Simulation summary

According to r²SCAN+U, ZnFeInO4 (space group R3m) has a density of 6.00 g/cm³ and an energy above competing phases of 10 meV/atom. According to DFT (r2SCAN), Sr₄Ca₄Ti₃Ge₅O₂₄ (space group P1) has a density of 5.27 g/cm³, an energy above competing phases of 43 meV/atom and a cohesive energy of 5.74 eV/atom. At the DFT (r2SCAN) level, nickel gallium aluminum oxide (NiGa₂Al₂O₈) (space group C2/m) (spin-paired calculation) shows a density of 5.04 g/cm³ and a cohesive energy of 5.35 eV/atom. According to r²SCAN+rVV10, tantalum antimonide (Ta₃Sb₄) (space group C2/m) has a density of 11.42 g/cm³, an energy above competing phases of 49 meV/atom, a cohesive energy of 5.33 eV/atom and a states at Fermi level of 0.27 per eV per atom.